First-principles data

| formula | system | functional | remark | result |
|---|---|---|---|---|
| In on Hf's site near the interface of amorphous HfO2 on amorphous InGa3Zn2O8 | 5.7 Å into the amorphous HfO2 from interface 2, at a site bonded to 7 O, Fermi level at the VBM of amorphous InGa3Zn2O8, against tetragonal In and hcp Hf | HISS | one site in one model; not converged with the cell's size; a hybrid's energy for a metal is a doubtful reference; not checked against measurements | formation energy for a defect charge of +1 6.45 eV |
| O vacancy near the interface of SiO2 on Si3N4 (model 2) | 3.2 Å from interface 1 in a-SiO$_2$, coordinated by 2 Si, E$_F$ at the a-Si$_3$N$_4$ VBM, chemical potential referenced to O$_2$ molecules | HISS | one site in one model; not checked against measurements | formation energy for a defect charge of +2 5.01 eV; formation energy for a defect charge of +1 6.34 eV; formation energy for a defect charge of 0 6.17 eV; formation energy for a defect charge of -1 10.83 eV |
| COOH adsorbed on Ir(100) | - | r2SCAN+rVV10//rev-vdW-DF2 | the same calculation in rev-vdW-DF2 missed its lab check | formation energy w.r.t. H$_2$O(g) + CH$_4$(g) + H$_2$(g) 0.85 eV |
| Cl interstitial in amorphous In-Ga-O (In:Ga = 2:1) | site where it relaxes to chloride at q = -1, with Cl–In bonds of 2.49 and 2.86 Å, Fermi level at the CBM, referenced to ½Cl$_2$ | HSE06 | a learned potential made the glass; not checked against measurements; one site in one model | energy of formation for charge state -1 -0.53 eV |
| substitutional nitrogen (N_O) near the interface in an amorphous Al$_2$O$_3$-on-InGaZn$_4$O$_7$ stack, both layers amorphous | 0.0 Å into the amorphous Al2O3 from interface 1, at a site bonded to 2 Al + 2 Zn, Fermi level at the VBM of amorphous InGaZn4O7, against N2 molecules and O2 molecules | HISS | one site in one model; not converged with the cell's size; not checked against measurements | formation energy for a defect charge of +1 3.03 eV |
| CCCCC adsorbate on Al/Cu-terminated θ-phase CuAl$_2$(101) | - | RPBE//rev-vdW-DF2 | the same calculation in rev-vdW-DF2 missed its lab check; the surface itself rearranges | formation energy relative to CH$_4$(g) and H$_2$(g) 10.94 eV |
| an interstitial O2 molecule in amorphous In-Ga oxide (In:Ga = 1:5) | at a site beside a void where it rests at charge 0 as a triplet O2 molecule, with O bonded to no metal, and O bonded to no metal, Fermi level at the conduction band minimum, against O2 gas | HISS | a learned potential made the glass; not checked against measurements, and a related check on crystals missed; without dispersion; one site in one model | energy of formation for charge state 0 0.64 eV; energy of formation for charge state -1 -0.28 eV; energy of formation for charge state -2 -1.48 eV |
| Rh(PF$_3$) adsorbed on the P-precovered (7.9 nm⁻²), Al/Rh-terminated RhAl(110) surface | surface cell area 1.01 nm² | RPBE//rev-vdW-DF2 | the same calculation in rev-vdW-DF2 missed its lab check on clean surfaces; the surface itself rearranges; the layer rearranges into a lower form than its reference; the search may have missed a lower arrangement of the layer | E$_f$ (vs. Rh(s), HF(g), PH$_3$(g), H$_2$(g)) -1.86 eV; ΔE$_{ads}$ relative to the clean surface (positive = weaker adsorption) -0.34 eV |
| substitutional nitrogen (N_O) near the interface in an amorphous HfO$_2$-on-InGaZn$_4$O$_7$ stack, both layers amorphous | 0.2 Å into the amorphous InGaZn4O7 from interface 2, at a site bonded to 2 Hf + 1 Zn, Fermi level at the VBM of amorphous InGaZn4O7, against N2 molecules and O2 molecules | r2SCAN | one site in one model; not converged with the cell's size; not checked against measurements | formation energy for a defect charge of +5 -0.50 eV |
| Pt(111) surface with adsorbed Pt(cyclo[C(CH$_2$)CHCHCHCH])(CH$_3$)$_3$ | - | optB88-vdW//rev-vdW-DF2 | the same calculation in rev-vdW-DF2 missed its lab check; an adsorbate's ring lies on the surface, and has nearly left its metal | E$_{form}$ (ref. Pt(s), CH$_4$(g), H$_2$(g)) 7.42 eV |
| SiHCl2 adsorbed on Ni/Si-terminated NiSi(010) (axes b < a < c) | - | r2SCAN+rVV10//rev-vdW-DF2 | the same calculation in rev-vdW-DF2 missed its lab check; some starts fell apart, so it may be short-lived | formation energy w.r.t. HCl(g) + SiH$_4$(g) + H$_2$(g) -2.95 eV |
| interstitial O near the interface of amorphous SiO$_2$ on amorphous InGaZnO$_4$ (model 2) | 5.1 Å into the amorphous SiO2 from interface 1, bonded to 2 Si at charge 0, Fermi level at the VBM of amorphous InGaZnO4, against O2 molecules | HISS | one site in one model; the defect moves or rebonds away from this site; not checked against measurements | formation energy for a defect charge of 0 1.04 eV |
| CH$_3$O adsorbed on Ru(0001) already carrying 9.8 CO adsorbates per square nanometre | surface cell area 1.02 nm² | r2SCAN+rVV10//rev-vdW-DF2 | the same calculation in rev-vdW-DF2 missed its lab check on clean surfaces | formation energy w.r.t. CH$_4$(g) + H$_2$O(g) + H$_2$(g) 0.16 eV; ΔE$_{ads}$ relative to the clean surface (positive = weaker adsorption) -0.16 eV |
| SiH$_3$SiHSiH$_3$/Si-terminated NbSi$_2$(10$\bar{1}$2) with an Cl precoverage of 9.1 nm⁻² | surface cell area 1.53 nm² | r2SCAN+rVV10//rev-vdW-DF2 | the same calculation in rev-vdW-DF2 missed its lab check on clean surfaces; the surface itself rearranges; the layer rearranges into a higher form than its reference, and a lower one may exist; the layer has a lower arrangement that the search missed; the search may have missed a lower arrangement of the layer; may include a further rebuilding of the surface | formation energy relative to SiH$_4$(g) and H$_2$(g) 0.18 eV |
| RhF adsorbed on Rh(111) already carrying 11.9 Zn adatoms per square nanometre | surface cell area 1.01 nm² | rev-vdW-DF2 | this method missed its lab check on clean surfaces | E$_{form}$ (ref. Rh(s), HF(g), H$_2$(g)) -0.40 eV; ΔE$_{ads}$ relative to the clean surface (positive = weaker adsorption) -1.42 eV |
| V_O defect in the interface region of Al$_2$O$_3$ on Si(001) | 5.3 Å into the amorphous Al2O3 from interface 2, the lower (001) face of Si against Al2O3, at a site bonded to 3 Al, Fermi level at the VBM of Si, against O2 molecules | HISS | one site in one model; includes a wider rearrangement of the stack; not converged with the cell's size; a lower structure may be missing; not checked against measurements | formation energy for a defect charge of +2 4.65 eV |
| an As vacancy near the interface of pseudomorphic In0.5Al0.5As on In0.5Ga0.5As(001) | 6.6 Å into the In0.5Ga0.5As from interface 1, at a site bonded to 2 Ga + 2 In, Fermi level at the VBM of In0.5Ga0.5As, against grey As | HSE06 | one site in one model; not converged with the cell's size; not checked against measurements | formation energy for a defect charge of -1 3.53 eV |
| vacant O site in amorphous In–Al–Zn oxide (In:Al:Zn = 3:1:2) | site average, E$_F$ at the conduction-band edge, referenced to ½O$_2$ | HISS | a learned potential made the glass; not checked against measurements | energy of formation for charge state +2 4.04 eV |
| OH on Al/Ru-terminated RuAl(110) | - | r2SCAN+rVV10//rev-vdW-DF2 | the same calculation in rev-vdW-DF2 missed its lab check; the slab's lower magnetic state isn't used | formation energy relative to H$_2$O(g) and H$_2$(g) -0.86 eV |
| In on Si's site near the interface of pseudomorphic Si0.75Ge0.25 on Si(001) | 2.1 Å into the Si0.75Ge0.25 from interface 1, at a site bonded to 4 Si, Fermi level at the VBM of Si0.75Ge0.25, against tetragonal In and Si | HISS | one site in one model; a hybrid's energy for a metal is a doubtful reference; not checked against measurements | formation energy for a defect charge of -1 1.77 eV |
| O_i in a-In-Ga-Zn-O (In:Ga:Zn = 10:1:1) | site hosting a peroxo group at defect charge 0, each O bound to two In (2.17, 2.21 Å for one and 2.16, 2.24 Å for the other), Fermi level at the bottom of the conduction band, with respect to 1/2 O$_2$ | HISS | a learned potential made the glass; not checked against measurements, and a related check on crystals missed; a single hole may be bound too weakly; one site in one model | energy of formation for charge state -1 0.32 eV |
| interstitial Cl near the interface of HfO2/SiO2 on Si(001) (model 2) | 1.7 Å into the amorphous SiO2 from interface 4, the lower (001) face of Si against SiO2, bonded to 1 Si at charge +1, bonded to 1 Hf + 1 Si at charge -1, Fermi level at the VBM of Si, against Cl2 molecules | HSE06 | one site in one model; its depth differs with its charge; not checked against measurements | formation energy for a defect charge of -1 0.19 eV |
| CH adsorbed on (112)-oriented, Si-terminated tetragonal WSi$_2$ after prior adsorption of 12.1 O atoms/nm² | surface cell area 1.24 nm² | RPBE//rev-vdW-DF2 | the same calculation in rev-vdW-DF2 missed its lab check on clean surfaces; the surface itself rearranges; the layer rearranges into a higher form than its reference, and a lower one may exist; may include a further rebuilding of the surface | formation energy relative to CH$_4$(g) and H$_2$(g) 2.05 eV; ΔE$_{ads}$ relative to the clean surface (positive = weaker adsorption) 0.91 eV |
| F-doped amorphous In-Zn-O (one F_O, In:Zn = 2:1) | site: O, original coordination: 3 In (2.05, 2.11, 2.13 Å), Fermi level: CBM, reference states: ½F$_2$ and ½O$_2$ | HSE06 (relaxed in HSE06) | a learned potential made the glass; not checked against measurements; one site in one model; includes a lasting rearrangement of the glass | energy of formation for charge state +1 -1.29 eV |